Calculated properties

DFT-PBEsol run on Ti₃VO₈ (space group Cmmm, No. 65), +1.2% biaxial strain in the (100) plane finished: largest atomic spin magnetic moment = 0.837 μ_B, E_strain = 5.032 meV per atom, direction-averaged in-plane stress σip (positive for tension) = 6.806 GPa
DFT-r2SCAN run on yttrium orthochromite (space group Pnma, No. 62), +2% biaxial strain in the (100) plane (remark: not the ground state) finished: largest atomic spin magnetic moment = 2.834 μ_B, E_strain = 8.322 meV per atom, direction-averaged in-plane stress σip (positive for tension) = 6.151 GPa; vs experiment: unstrained YCrO3 (Pnma): ordered moment = 2.96 μB (for Cr, 4.2 K)